crystal & space group & system & functional & remark & result \\
\hline
LuScCl6 & R3 & - & revPBE & - & hole mass (harmonic mean over directions) 1.496 m_e \\
WMoTe$_{4}$ & P$\bar{6}$m2, hexagonal & - & optB88-vdW & doubtful & hole mass (harmonic mean over directions) 1.311 m_e \\
orthorhombic tridymite (silicon dioxide) & C222$_{1}$, orthorhombic & biaxially strained by +1% in the (001) plane & GGA-PBEsol & doubtful & hole mass (harmonic mean over directions) 2.381 m_e \\
InGaAlP$_{3}$ & Imm2, orthorhombic & biaxially strained by -1.5% in the (001) plane & GGA-PBE & - & hole mass (harmonic mean over directions) 0.231 m_e; energy relative to the unstrained cell 3.760 meV/atom; mean in-plane stress, positive in tension -1.774 GPa \\
lithium metaarsenite & R$\bar{3}$m, rhombohedral & - & GGA-PBE & - & hole mass (harmonic mean over directions) 1.015 m_e; shear modulus (Hill average) 45.12 GPa; Young's modulus (Hill average) 117.1 GPa; elastic constant C11 206.3 GPa; elastic constant C12 75.17 GPa \\
chalcopyrite zinc silicon arsenide & I$\bar{4}$2d, tetragonal & - & GLLB-SC & - & hole mass (harmonic mean over directions) 0.208 m_e \\
In$_{2}$SeS & P6$_{3}$mc, hexagonal & - & PBEsol+D3 & - & hole mass (harmonic mean over directions) 0.159 m_e; shear modulus (Hill average) 18.06 GPa; Young's modulus (Hill average) 46.60 GPa; elastic constant C11 71.72 GPa; elastic constant C12 26.78 GPa \\
Ba$_{2}$LaTaO$_{6}$ & R$\bar{3}$, rhombohedral & biaxially strained by +1% in the (0001) plane & GGA-PBE & - & hole mass (harmonic mean over directions) 2.522 m_e; energy relative to the unstrained cell 2.052 meV/atom; mean in-plane stress, positive in tension 2.094 GPa \\
Mg2TiGeO6 & R3 & +0.5% biaxial strain in the (0001) plane & GGA-PBEsol & - & hole mass (harmonic mean over directions) 1.562 m_e; energy relative to the unstrained cell 0.533 meV/atom; mean in-plane stress, positive in tension 2.048 GPa \\
AuAlSSe & Cc, monoclinic & constrained to the AgAlSSe lattice & GGA-PBE & - & hole mass (harmonic mean over directions) 0.630 m_e \\
Mg$_{2}$CdZn$_{3}$O$_{6}$ & P3m1, trigonal & - & GGA-PBE & - & hole mass (harmonic mean over directions) 0.768 m_e \\
Os$_{2}$GaP & P2$_{1}$, monoclinic & - & GGA-PBE & doubtful: the gap is so narrow that the bands may be inverted & hole mass (harmonic mean over directions) 0.712 m_e \\
HfSiC$_{2}$ & Pm, monoclinic & - & GGA-PBE & - & hole mass (harmonic mean over directions) 0.498 m_e \\
Pb$_{2}$SbTaS$_{6}$ & C2/m, monoclinic & - & LAK & doubtful & hole mass (harmonic mean over directions) 0.542 m_e \\
Sn3GeS4 & Cm & - & r²SCAN & - & hole mass (harmonic mean over directions) 0.317 m_e \\
Mg$_{5}$S$_{4}$Se & R3m, rhombohedral & - & GGA-PBEsol & - & hole mass (harmonic mean over directions) 0.698 m_e \\